Calculated properties

At the r2SCAN+rVV10 level, AgTiTe3 (space group P21/m) shows an interband ε_2 at 3 eV of 7.3 and an interband ε_2 at 5 eV of 5.6. At the r²SCAN level, Au2 Sn1 Ti1 (space group No. 123) shows an interband ε_2 at 0.5 eV of 68, an interband ε_2 at 0.75 eV of 70, an interband ε_2 at 1 eV of 41, an interband ε_2 at 1.25 eV of 34, an interband ε_2 at 1.5 eV of 27 and an interband ε_2 at 2 eV of 22. According to r²SCAN, Au2 Ho2 In1 (space group No. 127) has an interband ε_2 at 3 eV of 13 and an interband ε_2 at 5 eV of 5.2. According to r²SCAN, Pd2 Rh7 Y3 (space group No. 166) has an interband ε_2 at 0.5 eV of 98, an interband ε_2 at 0.75 eV of 76, an interband ε_2 at 1 eV of 60, an interband ε_2 at 1.25 eV of 50, an interband ε_2 at 1.5 eV of 37 and an interband ε_2 at 2 eV of 25. According to r²SCAN, Al3 La1 Pt2 (space group No. 12) has an interband ε_2 at 0.5 eV of 87, an interband ε_2 at 0.75 eV of 64, an interband ε_2 at 1 eV of 42, an interband ε_2 at 1.25 eV of 27, an interband ε_2 at 1.5 eV of 20 and an interband ε_2 at 2 eV of 12. According to r²SCAN, HfNi4B4 (space group P42/nmc) has an interband ε_2 at 0.5 eV of 44, an interband ε_2 at 0.75 eV of 35, an interband ε_2 at 1 eV of 41, an interband ε_2 at 1.25 eV of 28, an interband ε_2 at 1.5 eV of 19 and an interband ε_2 at 2 eV of 23. According to r²SCAN, MgAu2Zn (space group Fm-3m) has an interband ε_2 at 3 eV of 4.0 and an interband ε_2 at 5 eV of 3.4. At the r²SCAN level, Ga3 La1 Pd2 (space group No. 191) shows an interband ε_2 at 3 eV of 8.6 and an interband ε_2 at 5 eV of 10. At the r²SCAN level, Hf1 Sc5 Zn4 (space group No. 123) shows an interband ε_2 at 0.5 eV of 62, an interband ε_2 at 0.75 eV of 20, an interband ε_2 at 1 eV of 18, an interband ε_2 at 1.25 eV of 19, an interband ε_2 at 1.5 eV of 17 and an interband ε_2 at 2 eV of 14. According to r²SCAN, In1 P2 S3 Sc6 (space group No. 12) has an interband ε_2 at 3 eV of 6.6 and an interband ε_2 at 5 eV of 7.5. At the r²SCAN level, Ag1 Ga2 Sr3 (space group No. 65) shows an interband ε_2 at 0.5 eV of 47, an interband ε_2 at 0.75 eV of 41, an interband ε_2 at 1 eV of 30, an interband ε_2 at 1.25 eV of 22, an interband ε_2 at 1.5 eV of 11 and an interband ε_2 at 2 eV of 8.8. At the r²SCAN level, ordered Mg0.8Zn0.2Rh (space group No. 123) shows an interband ε_2 at 3 eV of 9.7 and an interband ε_2 at 5 eV of 5.6. At the r²SCAN level, Ni4SnAs3 (space group Imm2) shows an interband ε_2 at 3 eV of 11 and an interband ε_2 at 5 eV of 10. At the r²SCAN level, CaYAl (space group P63/mmc) shows an interband ε_2 at 3 eV of 11 and an interband ε_2 at 5 eV of 5.1. According to r²SCAN, Cu2 Ga2 Zr1 (space group No. 139) has an interband ε_2 at 3 eV of 12 and an interband ε_2 at 5 eV of 10. According to r2SCAN+rVV10, Sc3 Se2 Te2 (space group No. 12) has an interband ε_2 at 0.5 eV of 8.9, an interband ε_2 at 0.75 eV of 4.7, an interband ε_2 at 1 eV of 2.0, an interband ε_2 at 1.25 eV of 1.4, an interband ε_2 at 1.5 eV of 1.2 and an interband ε_2 at 2 eV of 4.0. According to r²SCAN, Au1 Ca1 Si1 (space group No. 187) has an interband ε_2 at 3 eV of 3.1 and an interband ε_2 at 5 eV of 7.9. At the r²SCAN level, Y2Ir3Al9 (space group Cmcm) shows an interband ε_2 at 0.5 eV of 30, an interband ε_2 at 0.75 eV of 22, an interband ε_2 at 1 eV of 14, an interband ε_2 at 1.25 eV of 7.2, an interband ε_2 at 1.5 eV of 9.0 and an interband ε_2 at 2 eV of 15. According to r²SCAN, Mo4 V1 W8 (space group No. 166) has an interband ε_2 at 0.5 eV of 38, an interband ε_2 at 0.75 eV of 29, an interband ε_2 at 1 eV of 28, an interband ε_2 at 1.25 eV of 29, an interband ε_2 at 1.5 eV of 30 and an interband ε_2 at 2 eV of 26. At the r²SCAN level, Ag2 Au4 Zn1 (space group No. 65) shows an interband ε_2 at 0.5 eV of 69, an interband ε_2 at 0.75 eV of 44, an interband ε_2 at 1 eV of 26, an interband ε_2 at 1.25 eV of 16, an interband ε_2 at 1.5 eV of 13 and an interband ε_2 at 2 eV of 3.9. At the r²SCAN level, Sc3ZrGe2C2 (space group P3m1) shows an interband ε_2 at 0.5 eV of 13, an interband ε_2 at 0.75 eV of 16, an interband ε_2 at 1 eV of 14, an interband ε_2 at 1.25 eV of 19, an interband ε_2 at 1.5 eV of 23 and an interband ε_2 at 2 eV of 20. According to r²SCAN, Co1 La4 Pt1 (space group No. 15) has an interband ε_2 at 3 eV of 12 and an interband ε_2 at 5 eV of 8.0. At the r2SCAN+rVV10 level, Sc3Sb2Te (space group P63/mmc) shows an interband ε_2 at 3 eV of 12 and an interband ε_2 at 5 eV of 8.1. According to r²SCAN, Mo1 Ru5 Sc4 (space group No. 123) has an interband ε_2 at 3 eV of 20 and an interband ε_2 at 5 eV of 14.